ordered ScTa0.5Nb0.5N2(11-20) surface (#187), 7.7 Å film by GGA-PBE -> γ_surf 2.81 J m-2
ZnNaSb(100) surface (#129), 8.8 Å film by CHGNet 0.3.0 (machine-learned potential) -> γ_surf 0.12 J m-2
NbTa2CN2(010) surface (#38), 13.7 Å film by DFT-LDA -> γ_surf 3.81 J m-2
L21 FeRu2Si(110) surface, 4.2 Å film by GGA-PBEsol -> γ_surf 2.76 J m-2